First-principles data

PET-OMat-S+D3(BJ) (machine-learned potential) predicts that PtSeSO8 [Cm] (-0.8% biaxial strain in the (010) plane) has a strain energy of 0.304 meV atom⁻¹ and an average in-plane normal stress (+ tensile, − compressive) of -0.409 GPa.